Q: What does r²SCAN give for the Sn_In defect (site 2 of 4) in In4GaAlSb6 (space group #156) (x_Sn = 25%)?
A: The calculated E_LUMO − E_HOMO is 0.000 eV.

Q: What does HISS give for the Ga_Ni defect in NiC2N2S2 (space group #12) (1 out of 4)?
A: The calculated E_LUMO − E_HOMO is 1.607 eV, the total spin magnetic moment of the cell is 5 μ_B and the maximum local spin moment is 1.641 μ_B.

Task: estimate the DD-PBE0 result for the Si_Mg defect in MgVO3 (space group #63) (1 out of 6).
Answer: calculated E_LUMO − E_HOMO 1.698 eV, total spin magnetic moment of the cell 8 μ_B and maximum local spin moment 1.565 μ_B

Task: estimate the r²SCAN+D3(BJ) result for As substituting for Se in Hg3ZnS2Se2 (space group Pmm2) (1 in 8).
Answer: calculated E_LUMO − E_HOMO 0.000 eV

Task: estimate the DD-RSH-CAM result for the Ag_Sn defect in cubic perovskite barium metastannate (1 out of 7).
Answer: calculated E_LUMO − E_HOMO 0.000 eV, total spin magnetic moment of the cell 1 μ_B and maximum local spin moment 0.608 μ_B

Task: estimate the HISS result for the Cd_In defect in Ba2AuInO4 (space group #123) (1 out of 4).
Answer: calculated E_LUMO − E_HOMO 0.000 eV

Q: What does HSE06 give for the neutral V_K defect in KLaO2 (space group #194) (simulation box of 32 atoms)?
A: The calculated E_LUMO − E_HOMO is 0.000 eV, the total spin magnetic moment of the cell is 1 μ_B and the maximum local spin moment is 0.076 μ_B.

Task: estimate the GAM result for As substituting for Si in hexagonal WSi2 (space group P6222) (16.7% As).
Answer: calculated E_LUMO − E_HOMO 0.000 eV

Task: estimate the MVS result for stannite copper cadmium tin selenide (space group #121).
Answer: calculated E_LUMO − E_HOMO 0.557 eV

Q: What does HSE06 give for the Sb_Cd defect in Cu2CdSiS2Se2 (space group #5) (1 out of 4)?
A: The calculated E_LUMO − E_HOMO is 0.000 eV.

Q: What does SOGGA11 give for the Rh_Pt defect in PtSSe (space group #166) (1 out of 8)?
A: The calculated E_LUMO − E_HOMO is 0.000 eV.

Task: estimate the rVV10 result for a neutral Nb vacancy (site 1 of 2) in α-NbO2 (space group I41/a) (48-atom cell).
Answer: calculated E_LUMO − E_HOMO 0.000 eV

Task: estimate the HSE06 result for the As_O defect in γ-dimagnesium silicate (1 out of 16).
Answer: calculated E_LUMO − E_HOMO 0.000 eV, total spin magnetic moment of the cell 1 μ_B and maximum local spin moment 0.414 μ_B

Q: What does PBEsol give for the Ge_Ga defect (site 4 of 4) in Ga4Al2PSb5 (space group #156) (1 out of 12)?
A: The calculated E_LUMO − E_HOMO is 0.000 eV.

Q: What does HSE06 give for the In_Sn defect (next to 2 S and 4 Se) in Pb4Sn2S3Se3 (space group #1) (1 out of 4)?
A: The calculated E_LUMO − E_HOMO is 0.000 eV.

Task: estimate the LAK result for Na2TaVSe4 (space group #187).
Answer: calculated E_LUMO − E_HOMO 0.082 eV